DFT results

H-terminated Si(100)-(2×1) with one H per dimer atom, reaction Si-H* + HfCl4 → Si-HfCl3* + HCl (ligand exchange on a hydrogen-ended surface), 1.18 nm² cell / transition-state theory on r²SCAN+rVV10 (remark: not checked against measurements; the products lie above the transition state) / log10 of the gas-surface reaction rate in s⁻¹ per free site at a reactant gas pressure of 1 Torr and 100 °C: -15.4 / log10 of the gas-surface reaction rate in s⁻¹ per free site at a reactant gas pressure of 1 Torr and 200 °C: -11.8 / log10 of the gas-surface reaction rate in s⁻¹ per free site at a reactant gas pressure of 1 Torr and 300 °C: -9.4 / log10 of the gas-surface reaction rate in s⁻¹ per free site at a reactant gas pressure of 1 Torr and 400 °C: -7.7 / log k (base 10, s⁻¹) referenced to the adsorbed state, T = 100 °C: -9.2 / log k (base 10, s⁻¹) referenced to the adsorbed state, T = 200 °C: -4.5